| Compound | Symmetry | Case | Method | Remark | Result |
|---|---|---|---|---|---|
| CaY<sub>2</sub>Cu<sub>2</sub>Al<sub>7</sub> | C2/m | neutral C in an interstitial position, simulation box of 36 atoms | HSEsol | - | electronic DOS in a window of about ±0.4 eV centered on the Fermi energy 0.278 states/eV per atom |
| Pt13Ag3 | Amm2 | neutral Pt vacancy (site 6 of 7), 32-atom cell | GAM | - | electronic DOS in a window of about ±0.4 eV centered on the Fermi energy 1.247 states/eV per atom |
| Ca<sub>2</sub>Ga<sub>7</sub>Ge | P-4m2 | neutral vacancy on the Ga sublattice (site 2 of 5), simulation box of 30 atoms | HSE03 | - | electronic DOS in a window of about ±0.4 eV centered on the Fermi energy 0.248 states/eV per atom |
| Ni2Se3 | R-3c | neutral Se vacancy, 30-atom cell | optB86b-vdW | - | electronic DOS in a window of about ±0.4 eV centered on the Fermi energy 0.641 states/eV per atom |
| Y<sub>6</sub>Si<sub>2</sub>AsTe<sub>3</sub> | P-1 | neutral vacancy on the Y sublattice (next to 3 Si and 3 Te), simulation box of 36 atoms | r2SCAN | - | electronic DOS in a window of about ±0.4 eV centered on the Fermi energy 0.234 states/eV per atom |
| AuCu4Si | C2/m | - | PBEsol | - | electronic DOS in a window of about ±0.4 eV centered on the Fermi energy 0.340 states/eV per atom |
| ScNbSi | P4/nmm | neutral vacancy on the Nb sublattice, simulation box of 24 atoms | PBEsol | doubtful: the average over energy may be far from the value at the Fermi level itself, and can even change the other way | electronic DOS in a window of about ±0.4 eV centered on the Fermi energy 0.809 states/eV per atom |
| SrMg<sub>2</sub>YAu<sub>4</sub> | R-3m | neutral Au antisite on the Mg site, simulation box of 32 atoms | HSE06 | - | electronic DOS in a window of about ±0.4 eV centered on the Fermi energy 0.410 states/eV per atom |
| Hf<sub>4</sub>FeNiAs<sub>2</sub> | Pm | - | r2SCAN+rVV10 | - | electronic DOS in a window of about ±0.4 eV centered on the Fermi energy 0.626 states/eV per atom |
| alpha-Fe | - | substitutional Pd, 6.25% Pd substitution | r2SCAN | - | electronic DOS in a window of about ±0.4 eV centered on the Fermi energy 0.666 states/eV per atom; spin polarization P close to the Fermi level -60.21 %; total spin moment m<sub>s</sub> of the cell 41.02 Bohr magnetons; largest atomic spin magnetic moment 2.897 Bohr magnetons |
| Y<sub>2</sub>ScIrGa<sub>3</sub>Ge<sub>2</sub> | Amm2 | - | LDA | - | electronic DOS in a window of about ±0.4 eV centered on the Fermi energy 0.324 states/eV per atom |
| TaMoS<sub>3</sub>Se | R3m | Br substitutional on Se, on 1 of 4 sublattice sites | HISS | - | electronic DOS in a window of about ±0.4 eV centered on the Fermi energy 0.279 states/eV per atom |
| CaCuO<sub>2</sub> | P4/mmm | neutral Li in an interstitial position, simulation box of 32 atoms | r2SCAN | - | electronic DOS in a window of about ±0.4 eV centered on the Fermi energy 0.157 states/eV per atom |
| MoN | P3m1 | Br substitutional on N, on 1 of 18 sublattice sites | LDA | - | electronic DOS in a window of about ±0.4 eV centered on the Fermi energy 0.563 states/eV per atom |
| Ge<sub>2</sub>Si<sub>3</sub>C<sub>2</sub> | Cm | neutral vacancy on the Ge sublattice (site 3 of 4), simulation box of 42 atoms | r2SCAN | - | electronic DOS in a window of about ±0.4 eV centered on the Fermi energy 0.203 states/eV per atom |
| Ba<sub>2</sub>IrPt<sub>3</sub>Ge<sub>4</sub> | P-4m2 | - | r2SCAN+SOC | - | electronic DOS in a window of about ±0.4 eV centered on the Fermi energy 0.514 states/eV per atom |
| ZrNbAl<sub>4</sub> | F-43m | neutral vacancy on the Nb sublattice, simulation box of 24 atoms | HSE06 | - | electronic DOS in a window of about ±0.4 eV centered on the Fermi energy 0.449 states/eV per atom |
| Cu<sub>2</sub>ZnAlSe<sub>4</sub> | I-42m | - | LDA | - | electronic DOS in a window of about ±0.4 eV centered on the Fermi energy 0.486 states/eV per atom |
| Ti4MoAl3 | Cm | Pb substituting for Al (next to 4 Al, 2 Mo and 6 Ti), 1 in 15 | OFR2 | - | electronic DOS in a window of about ±0.4 eV centered on the Fermi energy 0.822 states/eV per atom |
| Nb<sub>3</sub>Mn<sub>5</sub>Co<sub>3</sub>Al | P3m1 | neutral Al antisite on the Nb site (next to 3 Al, 6 Co, 6 Mn and 1 Nb), simulation box of 36 atoms | rev-vdW-DF2 | - | electronic DOS in a window of about ±0.4 eV centered on the Fermi energy 1.217 states/eV per atom; spin polarization P close to the Fermi level -1.55 %; largest atomic spin magnetic moment 0.610 Bohr magnetons |
| Mn<sub>2</sub>FeSi | I4/mmm | - | LDA | - | electronic DOS in a window of about ±0.4 eV centered on the Fermi energy 1.053 states/eV per atom; spin polarization P close to the Fermi level 64.70 %; largest atomic spin magnetic moment 2.113 Bohr magnetons |
| ScAl<sub>2</sub>B<sub>6</sub> | P6/mmm | - | HLE17 | - | electronic DOS in a window of about ±0.4 eV centered on the Fermi energy 0.162 states/eV per atom |
| MnFe<sub>3</sub>Si<sub>4</sub> | R3 | Mo substitutional on Fe, on 1 of 12 sublattice sites | PBEsol | - | electronic DOS in a window of about ±0.4 eV centered on the Fermi energy 0.849 states/eV per atom; spin polarization P close to the Fermi level -0.45 %; total spin moment m<sub>s</sub> of the cell 0.231 Bohr magnetons; largest atomic spin magnetic moment 0.076 Bohr magnetons |
| Hf<sub>2</sub>CSn | R-3m | Y substitutional on Hf, on 1 of 14 sublattice sites | r2SCAN+D3(BJ)-ATM | - | electronic DOS in a window of about ±0.4 eV centered on the Fermi energy 0.393 states/eV per atom |
| Rb2NaVF6 | Fm-3m | neutral Na interstitial, 30-atom cell | PBEsol | - | electronic DOS in a window of about ±0.4 eV centered on the Fermi energy 0.391 states/eV per atom; spin polarization P close to the Fermi level 100 %; total spin moment m<sub>s</sub> of the cell 7 Bohr magnetons; largest atomic spin magnetic moment 1.935 Bohr magnetons |
| Ba<sub>2</sub>MgAu<sub>3</sub>Zn<sub>4</sub> | P-4m2 | neutral Ba self-interstitial, simulation box of 30 atoms | HSE12s | - | electronic DOS in a window of about ±0.4 eV centered on the Fermi energy 0.456 states/eV per atom |
| PtSTe | C2/m | - | HSE12 | - | electronic DOS in a window of about ±0.4 eV centered on the Fermi energy 0.127 states/eV per atom |
| Ta<sub>4</sub>SnC<sub>2</sub>As | P-6m2 | - | r2SCAN | - | electronic DOS in a window of about ±0.4 eV centered on the Fermi energy 0.374 states/eV per atom |
| Fe<sub>18</sub>ReGe<sub>17</sub> | P-62m | - | PBEsol | - | electronic DOS in a window of about ±0.4 eV centered on the Fermi energy 0.864 states/eV per atom; spin polarization P close to the Fermi level -45.44 %; largest atomic spin magnetic moment 1.448 Bohr magnetons |
| Cu3SbS4 | Pmn21 | Ge substituting for Cu (site 2 of 2), 1 in 12 | HSE06 | - | electronic DOS in a window of about ±0.4 eV centered on the Fermi energy 0.219 states/eV per atom |
| Ag<sub>9</sub>Al<sub>2</sub>Sn | P4/mmm | Ga substitutional on Al, on 1 of 4 sublattice sites | r2SCAN | - | electronic DOS in a window of about ±0.4 eV centered on the Fermi energy 0.289 states/eV per atom |
| Hf<sub>2</sub>GeAs<sub>3</sub> | P-4m2 | neutral vacancy on the As sublattice (5-fold site), simulation box of 24 atoms | AM05 | - | electronic DOS in a window of about ±0.4 eV centered on the Fermi energy 0.325 states/eV per atom |